We ran r2SCAN on HgIn$_{2}$PbI$_{3}$Cl (P1, triclinic) (Cm order with 42% unlike pairs) and found that its a is 4.571 Å, its cell parameter along the b axis is 7.080 Å, its c lattice constant is 10.14 Å, its crystal density is 6.016 g/cc and its mean nearest-neighbor separation is 3.170 Å.
We ran TPSS on KAsTi2O6 (Amm2) (at 6 GPa) and found that its calculated min. direct gap is 2.838 eV.
When KS (Fm-3m) is calculated with LDA, the density of states N(E) averaged over approximately E$_{F}$ ± 0.2 eV is 3.546 states/eV per atom and the ⟨v$_{F}$⟩ is 1.144 10⁵ m/s.
We ran HSE06 on CrNiF6 (R-3) (-3% biaxial strain in the (0001) plane, other dimensions held) and found that its net spin moment is 0.00 μB/atom.
When KPbTa2O6 (Fm-3m) (-2% uniaxial strain along [110]) is calculated with r2SCAN, the V/N is 13.0 A^3/atom.
When VPtS$_{3}$Se (Pm, monoclinic) is calculated with rev-vdW-DF2 (remark: doubtful: the cells may differ in a second way, such as a distortion that only some of them made, so their differences needn't come from the stated change), the reflectance (589 nm) is 45.41 %, the refractive index at 589 nm is 3.822 and the extinction coefficient k at 589 nm is 2.180.
We ran PBEsol+SOC on SnWMoS6 (P3m1) and found that its density of states N(E) averaged over approximately E$_{F}$ ± 0.2 eV is 0.273 states/eV per atom.
We ran SevenNet-l3i5 (machine-learned potential) on Pt7Ag4 (C2/m) and found that its bulk modulus B$_{0}$ is 179 GPa.